{"formula": "gaseous InH2(NH3)⁻", "case": "singlet, in loosely held pieces, anion of: amminedihydridoindium", "xc": "ωB97X-D3(BJ)", "distance between the closest pair of indium and hydrogen atoms [Å]": 1.888, "d(In–N) [Å]": 3.236}
{"formula": "gaseous InH3(SMe2)⁺", "case": "doublet, in loosely held pieces, cation of: (dimethyl sulfide)trihydridoindium", "xc": "ωB97X-D3(BJ)", "remark": "DFT may falsely share the charge between the ion's pieces", "distance between the closest pair of indium and hydrogen atoms [Å]": 1.697, "d(In–S) [Å]": 3.722}
{"formula": "gaseous InH3(NH3)⁻", "case": "doublet, in loosely held pieces, anion of: amminetrihydridoindium", "xc": "ωB97X-D3(BJ)", "distance between the closest pair of indium and hydrogen atoms [Å]": 1.789, "d(In–N) [Å]": 3.774}
{"formula": "gaseous InH3(AsH3)⁺", "case": "doublet, in loosely held pieces, cation of: (arsine)trihydridoindium", "xc": "ωB97X-D3(BJ)", "distance between the closest pair of indium and hydrogen atoms [Å]": 1.733, "d(In–As) [Å]": 2.755}
{"formula": "gaseous InH3(NHMe2)⁻", "case": "doublet, in loosely held pieces, anion of: (dimethylamine)trihydridoindium", "xc": "ωB97X-D3(BJ)", "remark": "the ion is at best metastable", "distance between the closest pair of indium and hydrogen atoms [Å]": 1.781, "d(In–N) [Å]": 3.934}
{"formula": "gaseous InH3(SMe2)⁻", "case": "doublet, in loosely held pieces, anion of: (dimethyl sulfide)trihydridoindium", "xc": "ωB97X-D3(BJ)", "distance between the closest pair of indium and hydrogen atoms [Å]": 1.773, "d(In–S) [Å]": 2.501}